{"compound": "MoF adsorbed on the Mo/N-terminated (001) surface of β-Mo2N", "method": "optB88-vdW//rev-vdW-DF2", "remark": "the same calculation in rev-vdW-DF2 missed its lab check", "energy of formation from Mo(s), HF(g) and H2(g) [eV]": -0.26}
{"compound": "H2* + Cl* → HCl* + H* on the silicon-terminated (10-12) surface of TaSi2", "method": "optB88-vdW//rev-vdW-DF2", "remark": "not checked against measurements", "surface reaction energy ΔE, each adsorbate in its own cell [eV]": 0.83}
{"compound": "bulk CdF2", "space_group": "Fm-3m", "system": "etch reaction CdF2(s) + CH3COOH(g) → CdF(CH3COO)(g) + HF(g)", "method": "rev-vdW-DF2//r2SCAN+rVV10", "remark": "only r2SCAN+rVV10 has a lab check's verdict", "overall reaction energy, normalised to the number of atoms removed [eV]": 2.25}
{"compound": "amorphous Ga2O3", "system": "O atom (bonded to 3 Ga; 3.18 Å from the defect) at interstitial H (charge -1; as H on metal; nearest metals Ga at 1.5 Å, Ga at 3.0 Å, Ga at 3.1 Å, Ga at 3.1 Å and Ga at 3.2 Å)", "method": "r2SCAN meta-GGA", "remark": "not checked against measurements; a learned potential made the glass; usually not the lowest form at this charge; without the cell's charged background, about 0.2 eV higher per unit of positive charge; with the core hole its sign may differ", "initial-state O 1s binding energy relative to the average for oxygen in the defect-free film [eV]": -0.52, "O 1s binding energy shift without final-state effects, relative to the same atom in the absence of the defect [eV]": 0.03}